## ordered Sr₂Ag₂As₀.₅P₀.₅Bi (space group P3m1), 1 + 1 superlattice
r2SCAN meta-GGA results
energy of formation: -0.76 eV per atom

## CoRu₃Sc₂ (space group R-3m)
DFT-LDA results
remark: doubtful: it includes the strain energy of another functional's geometry
energy of formation: -0.35 eV per atom

## V4PdIn (space group Cmmm)
PET-OMAD-S (machine-learned potential) results
energy of formation: -0.10 eV per atom

## MnP-type PdGe (space group Pnma)
PET-OMat-S (machine-learned potential) results
energy of formation: -0.45 eV per atom